{"compound": "Pt3S2Se4", "space_group": "C2/m, #12", "system": "neutral S-on-Pt antisite (S_{Pt}) (site 2 of 2), 27-atom supercell, referenced to the pure elements", "method": "PBE+D3(BJ)", "defect formation energy [eV]": 1.64}
{"compound": "Li2TaNbO6 (lithium tantalum niobium oxide)", "space_group": "R3, #146", "system": "Hg atom occupying a Li lattice site (Hg_{Li}) (site 1 of 2), substituted fraction x = 1/8", "method": "PBEsol", "remark": "doubtful: it includes the strain energy of another functional's geometry", "substitution energy [eV]": 5.27}
{"compound": "TiHfCN", "space_group": "P4/mmm, #123", "system": "(110) surface, slab thickness = 9.0 Å", "method": "PBE", "avg. NN distance rNN [Å]": 2.146, "geometric slab thickness excluding atomic radii [Å]": 6.831, "minimum interatomic distance [Å]": 2.006}
{"compound": "Al2TeSe", "space_group": "P3m1", "system": "I substituting for Te (site 1 of 2), 1 in 8", "method": "HSE06", "remark": "doubtful: the run may have ended in a false, metastable or unconverged electronic or spin state", "computed widest gap in the density of states around EF [eV]": 0.714, "computed gap between the highest occupied and lowest unoccupied levels [eV]": 0.000, "cell spin magnetic moment [μ_B]": 0.500, "maximum local spin moment [μ_B]": 0.026}
{"compound": "MnFe2Co", "space_group": "Cmmm", "method": "MEAM (force field)", "modulus of rigidity (Hill average) [GPa]": 70.10, "Young's modulus (Voigt–Reuss–Hill average) [GPa]": 186.0, "Voigt-Reuss-Hill Poisson ratio ν_VRH": 0.326, "polycrystalline longitudinal sound velocity [km s⁻¹]": 5.829, "S-wave velocity of the polycrystalline material [km s⁻¹]": 2.959, "Debye temperature from elastic constants [K]": 435.0}
{"compound": "rocksalt TaC", "space_group": "Fm-3m, #225", "system": "(110) surface, slab thickness = 11.0 Å", "method": "LDA", "DOS near EF (about ±0.2 eV) [states/eV per atom]": 0.361}
{"compound": "NbAsI", "space_group": "Cm, #8", "method": "PBE", "formation energy from the elements [eV atom⁻¹]": -0.23}
{"compound": "ZrMoN2 (zirconium molybdenum nitride)", "space_group": "P-6m2, #187", "system": "(11-20) surface, slab thickness = 5.9 Å", "method": "PBEsol", "DOS near EF (about ±0.2 eV) [states/eV per atom]": 0.726}
{"compound": "Ti3CrN4 (titanium chromium nitride)", "space_group": "P4/mmm, #123", "method": "LDA", "DOS near EF (about ±0.4 eV) [states/eV per atom]": 0.481, "maximum local spin moment [μ_B]": 1.840}
{"compound": "Cu2InGaO4", "space_group": "P-6m2", "system": "neutral Ga-on-Cu antisite (site 1 of 3), 48-atom cell, from the pure elements", "method": "PBE", "defect formation energy [eV]": -0.13}
{"compound": "ScZnAlO4", "space_group": "R3m", "system": "Cu substituting for Zn, under -3% of biaxial strain in the (0001) plane (on the ordered crystal's own axes), 1 in 4", "method": "PET-OMat-S (machine-learned potential)", "substitution energy [eV]": 2.42}
{"compound": "Hf2CN", "space_group": "C2/m", "method": "PBE", "formation energy from the elements [eV atom⁻¹]": -1.42}
{"compound": "Cd6S3TeSe2", "space_group": "P31m, #157", "method": "PET-OMat-S (machine-learned potential)", "B0 [GPa]": 46}
{"compound": "Cs5AgS3", "space_group": "P-62m", "method": "PET-OMAD-S+D3(BJ) (machine-learned potential)", "elastic modulus C44 [GPa]": 1.85, "highest Γ-point phonon frequency of the simulation cell [cm-1]": 255.8, "Voigt-Reuss-Hill Poisson ratio ν_VRH": 0.387, "polycrystalline longitudinal sound velocity [km s⁻¹]": 2.150, "S-wave velocity of the polycrystalline material [km s⁻¹]": 0.924, "Debye temperature from elastic constants [K]": 94.72}
{"compound": "TaNbRe2Si8", "space_group": "P-1", "method": "PBEsol", "DOS near EF (about ±0.4 eV) [states/eV per atom]": 0.213}
{"compound": "GaAlPSb", "space_group": "R3m", "system": "Sn substituting for Al, 1 in 7", "method": "PBEsol", "DOS near EF (about ±0.4 eV) [states/eV per atom]": 0.131}